crystal	system	method	remark	initial-state O 1s binding-energy shift (relative to its element's mean in the defect-free film) [eV]	initial-state O 1s binding-energy shift (relative to the same atom without the defect) [eV]
InGaZnO₄ (amorphous, low density, 5.53 g/cm³)	O atom (bonded to 3 In and 1 Ga; 3.61 Å from the defect) at an O vacancy holding one H (charge -1; as H on metal; the missing O was bonded to 4 In; nearest metals In at 1.9 Å, In at 2.0 Å, In at 2.5 Å, In at 2.7 Å and Ga at 3.6 Å)	r²SCAN	not checked against measurements; a learned potential made the glass; metals trap two of the electrons, and in HSE06 such forms are almost never as stable as charge +1; includes a lasting rearrangement of the glass; without the cell's charged background, about 0.2 eV higher per unit of positive charge; with the core hole its sign may differ	0.06	-0.57